formula & symmetry & system & theory & azimuthally averaged tensile surface stress [N/m] \\
\hline
W2MnB2 & P4/mbm & (100) surface, ending in half a plane of Mn over B & r2SCAN & 3.8 \\
lutetium niobate (LuNbO₄) & P2/c, No. 13 & (010) surface plane, outermost layer 2 O, subsurface Lu & r2SCAN & 1.6 \\
Ta6MoPt & I4/mmm & (001) surface, ending in half a plane of MoPt over 2 Ta & r2SCAN & 1.7 \\
SnSr₂GeTe₄ & P2/m, No. 10 & (111) surface plane, outermost layer SnSr2GeTe4, subsurface SnSr2GeTe4 & r²SCAN+rVV10 & 0.0 \\